Simulation summary

(010)-oriented Ca₂AlGeAs surface (P2₁/m, No. 11), slab thickness = 4.2 Å | HSE06 | E_surf 0.86 J/m²
(110)-oriented MgGa₅ surface (C2/m, No. 12), slab thickness = 11.0 Å | PBEsol | E_surf 0.67 J/m²
Hf3Zr2C5 (I4/mmm), (110) surface, 9.3 Å film | HSE06 (remark: doubtful: it includes the strain energy of another functional's geometry) | E_surf 1.83 J/m²
(110)-oriented Cs₂KIrF₆ surface (Fm3̄m, No. 225), slab thickness = 9.6 Å | r2SCAN+SOC | E_surf 0.41 J/m²
(100)-oriented TiRhPtZn surface (I4̄m2, No. 119), slab thickness = 4.0 Å | PET-OMat-S (machine-learned potential) | E_surf 1.86 J/m²
Ca3Pt2Au (Cmmm), (100) surface, 4.9 Å film | PET-MAD-S 1.6 (machine-learned potential) | E_surf 0.69 J/m²
(0001)-oriented Mg₆In₈Ga surface (R3̄, No. 148), slab thickness = 12.2 Å | r2SCAN | E_surf 0.40 J/m²
(010)-oriented SrMg₅In₂ surface (Immm, No. 71), slab thickness = 13.0 Å | HSE06 (remark: doubtful: it includes the strain energy of another functional's geometry) | E_surf 0.63 J/m²